According to RPBE + transition-state theory with an assumed prefactor, tetragonal Re2Al (I4/mmm, tetragonal) (Re excess of 0.2 at.%) (remark: the same calculation in r2SCAN missed its lab check on diffusion in compounds; the path's top is no true saddle, so the barrier is a little low; a lower path may exist) has a local Arrhenius slope −kB ∂ln D/∂(1/T) at 300 °C for net-transport, non-tracer D of Re within the basal plane of 4.78 eV, a base-10 logarithm of the in-plane (basal) diffusion coefficient of Re for net transport rather than tracer motion, in cm²/s, at 100 °C of -64.1, a base-10 logarithm of the in-plane (basal) diffusion coefficient of Re for net transport rather than tracer motion, in cm²/s, at 300 °C of -41.6 and a base-10 logarithm of the in-plane (basal) diffusion coefficient of Re for net transport rather than tracer motion, in cm²/s, at 400 °C of -35.3.